Crystal	Space group	Case	Theory	Result
(100) orthorhombic trirubidium arsenate surface	Pnma	terminated by O over 2 Rb	r2SCAN	surface energy γ 0.41 J m⁻²
(110) orthorhombic SnCrAgS4 surface	Imma	terminated by half a layer of Ag over S, from the bulk band edges	r2SCAN	EA 4.92 eV
Mg3Pd4Ga	I4/mmm	(101) surface, ending in half a plane of Mg over Pd	r2SCAN	surface energy γ 1.35 J m⁻²
HgIn4As4Se	R3m	As on Se's site, in the growth that favours it most	r2SCAN+rVV10 with HSE06 band edges	formation energy E_f of the defect with charge +1 for a Fermi level at the top of the valence band 1.12 eV; formation energy E_f of the defect with charge 0 for a Fermi level at the top of the valence band 0.93 eV; formation energy E_f of the defect with charge -1 for a Fermi level at the top of the valence band 0.96 eV
(010) n = 3 Ruddlesden-Popper Ti3Ca4O10 surface	-	terminated by 3 O over 2 Ca	r2SCAN	surface energy γ 1.09 J m⁻²
(001) monoclinic CoV2O10P2 surface	P21/c	terminated by O (out of O2P) over O, V, O, OP (out of O2P) and O, from the bulk band edges	r2SCAN+U	EA 7.06 eV
BaPtCd2	Cmcm	(001) surface, ending in Cd over BaPt	r2SCAN	directionally averaged tensile surface stress 0.3 N/m
(010) monoclinic InAgTeSe surface	Cc	terminated by InTeSe over Ag, from the bulk band edges	HSE06	EA 4.76 eV
(012) triclinic ordered Sb2Se2.25S0.75 surface	P-1	terminated by SeS over 4 Sb, from the bulk band edges	r2SCAN+rVV10	EA 4.25 eV
(BaxSr1−x)2In2O5 (x = 0.893)	Ima2	random substitutional alloy	r2SCAN	volume 16.9 Å³ per atom
(31-1) monoclinic dicobalt chloride trihydroxide surface	C2/m	terminated by OHCl over 2 Co, from the bulk band edges	r2SCAN+U	IP 6.67 eV
(001) triclinic lanthanum phosphinate surface	P-1	terminated by H2P over O, from the bulk band edges	HSE06	IP 7.58 eV
(100) Cr3Si-type AlMo3 surface	-	terminated by half a layer of Mo over Mo2Al	r2SCAN	surface energy γ 2.96 J m⁻²
monoclinic indium gallium zinc oxide	P2/m	Li_Zn-F_O, ordered alloy	r2SCAN	pair binding energy for (F_O–Li_Zn)[0] from F_O[+] + Li_Zn[−] (positive if bound) 0.67 eV
(101) tetragonal ordered Mg0.5Cd0.5SnP2 surface	I-4	terminated by half a layer of P over Cd, P and Sn, from the bulk band edges	r2SCAN+rVV10	EA 3.76 eV
triclinic barium zinc diphosphate	P-1	Zn_Ba defect, at the defect's most favorable μ limit	r2SCAN with HSE06 band edges	formation energy E_f of the defect with charge +2 for a Fermi level at the top of the valence band 0.61 eV; formation energy E_f of the defect with charge +1 for a Fermi level at the top of the valence band 0.46 eV; formation energy E_f of the defect with charge 0 for a Fermi level at the top of the valence band 1.65 eV; formation energy E_f of the defect with charge -1 for a Fermi level at the top of the valence band 6.35 eV; formation energy E_f of the defect with charge -2 for a Fermi level at the top of the valence band 11.67 eV